PbCdSeTe (space group #160), neutral Te on the Se site, biaxially strained by -0.5% in the (0001) plane, supercell of 28 atoms, pure-element chemical potentials; PET-MAD-S 1.6 (machine-learned potential); energy of formation: 0.40 eV
Li₃Ag₃Sn₂ (space group #25), neutral vacant Sn site (site 1 of 2), -1% biaxial strain in the (001) plane of the ordered structure, 32-atom supercell, referenced to the pure elements; r2SCAN meta-GGA; energy of formation: 1.21 eV
VSnO4 (space group Cmmm), neutral Sn vacancy, 24-atom cell, from the pure elements; DFT (PBEsol); energy of formation: 3.27 eV
L11 PtCu (space group R-3m), neutral N interstitial, 32-atom cell, Cu-rich; MACE-MPA-0 (machine-learned potential); energy of formation: 2.48 eV
ScAlO3 (space group R3c), neutral Sc vacancy, 40-atom cell, from the pure elements; r2SCAN meta-GGA (remark: doubtful: it includes the strain energy of another functional's geometry); energy of formation: 13.67 eV
ordered Ge₁.₅Si₁.₅N₄ (space group #6), neutral vacant N site (site 4 of 8), 28-site supercell, all Δμ = 0 relative to the elemental phases; RPBE (remark: doubtful: it includes the strain energy of another functional's geometry); energy of formation: 1.78 eV
bcc elemental iron (space group #229), neutral lattice vacancy, 32-site supercell, all Δμ = 0 relative to the elemental phases; MEAM (force field); energy of formation: 1.85 eV; vs experiment: Fe (α, Im-3m): vacancy formation energy 1.61 eV
RuIrO₄ (space group #113), neutral Ru on the Ir site, 24-site supercell, all Δμ = 0 relative to the elemental phases; r2SCAN meta-GGA (remark: doubtful); energy of formation: -0.84 eV
LuScSbBi (space group #160), neutral vacant Bi site, 28-site supercell, all Δμ = 0 relative to the elemental phases; SevenNet-l3i5 (machine-learned potential); energy of formation: 2.36 eV
NbWMo₂Se₈ (space group #187), neutral vacant Se site (site 3 of 4), 36-site supercell, all Δμ = 0 relative to the elemental phases; optB88-vdW (remark: doubtful: it includes the strain energy of another functional's geometry); energy of formation: 2.89 eV
CdZn₆O₇ (space group #12), neutral vacant O site (site 2 of 4), 42-site supercell, all Δμ = 0 relative to the elemental phases; SevenNet-0 (machine-learned potential); energy of formation: 3.84 eV
ZnAl₆SiN₈ (space group #6), neutral vacant N site (site 5 of 6), 32-site supercell, all Δμ = 0 relative to the elemental phases; r2SCAN meta-GGA; energy of formation: 6.43 eV
Ti4InAlN2 (space group P-6m2), neutral Al interstitial, 32-atom cell, from the pure elements; SevenNet-0 (machine-learned potential); energy of formation: 1.67 eV
TaNbO₅ (space group #6), neutral vacant Nb site, 28-site supercell, all Δμ = 0 relative to the elemental phases; MACE-MPA-0+D3(BJ) (machine-learned potential) (remark: doubtful); energy of formation: 14.51 eV
CrO3 (space group Ama2), neutral O vacancy (site 3 of 3), 32-atom cell, O-rich; DFT-LDA (remark: doubtful: it includes the strain energy of another functional's geometry); energy of formation: 2.22 eV
zinc-blende AlP (space group F-43m), neutral P vacancy, 54-atom cell, P-rich; vdW-DF-C09 (remark: doubtful: it includes the strain energy of another functional's geometry); energy of formation: 4.00 eV
wurtzite zinc monosulfide, neutral vacant S site, 36-atom simulation cell, S-rich chemical potentials; DFT (PBE); energy of formation: 3.63 eV
TaW7N8 (space group Pm), neutral W vacancy (site 1 of 7), 32-atom cell, from the pure elements; r2SCAN meta-GGA; energy of formation: -2.68 eV
ordered ZnS₀.₅Te₀.₅ (space group #160), neutral interstitial S, 28-site supercell, all Δμ = 0 relative to the elemental phases; MACE-MPA-0 (machine-learned potential); energy of formation: 1.17 eV
tetragonal tin(II) oxide, neutral vacant Sn site, 32-atom simulation cell, Sn-rich chemical potentials; PBE+D3(BJ); energy of formation: 2.16 eV
orthorhombic barium metatitanate, neutral vacant O site (next to 1 Ti), 30-site supercell, all Δμ = 0 relative to the elemental phases; DFT (PBE); energy of formation: 5.31 eV
HfSnS₄ (space group #164), neutral S on the Hf site, 24-site supercell, all Δμ = 0 relative to the elemental phases; PET-OMat-S (machine-learned potential) (remark: doubtful: it includes the strain energy of another functional's geometry); energy of formation: 6.42 eV
SnPtS₄ (space group #74), neutral S on the Pt site, 24-site supercell, all Δμ = 0 relative to the elemental phases; MACE-MPA-0 (machine-learned potential); energy of formation: 2.93 eV
cubic scandium sesquioxide (space group #206), neutral interstitial Sc, 40-atom simulation cell, Sc-rich chemical potentials; DFT (PBE) (remark: doubtful: it includes the strain energy of another functional's geometry); energy of formation: 3.85 eV
cadmoselite (cadmium(II) selenide), neutral O in an interstitial position, 36-atom simulation cell, Se-rich chemical potentials; DFT-LDA (remark: doubtful: it includes the strain energy of another functional's geometry); energy of formation: -0.28 eV
ordered TaAs₀.₅P₀.₅ (space group #44), neutral vacant Ta site (next to 4 As and 2 P), 36-site supercell, all Δμ = 0 relative to the elemental phases; DFT (PBEsol); energy of formation: 3.73 eV
Mg (elemental magnesium) (space group #225), neutral O in an interstitial position, 27-site supercell, all Δμ = 0 relative to the elemental phases; MACE-MPA-0 (machine-learned potential); energy of formation: -4.34 eV
CdIn₂Se₄ (cadmium indium selenide) (space group #111), neutral F in an interstitial position, 28-site supercell, all Δμ = 0 relative to the elemental phases; DFT-LDA (remark: doubtful: it includes the strain energy of another functional's geometry); energy of formation: -2.00 eV
Co₃SeSi₂S (space group #160), neutral Co on the Si site (8-fold site), 28-site supercell, all Δμ = 0 relative to the elemental phases; PET-OMat-S (machine-learned potential); energy of formation: 0.95 eV
ordered MgSn₀.₅Si₀.₅N₂ (space group #82), neutral Mg on the Si site, 32-site supercell, all Δμ = 0 relative to the elemental phases; r2SCAN meta-GGA (remark: doubtful: it includes the strain energy of another functional's geometry); energy of formation: 6.20 eV
ordered CdSe₀.₅Te₀.₅ (space group #156), neutral Se on the Te site, 36-site supercell, all Δμ = 0 relative to the elemental phases; PET-OMat-S (machine-learned potential); energy of formation: -0.36 eV
Co₄Al₃Fe (space group #229), neutral vacant Fe site, 32-site supercell, all Δμ = 0 relative to the elemental phases; MACE-MPA-0 (machine-learned potential); energy of formation: 1.94 eV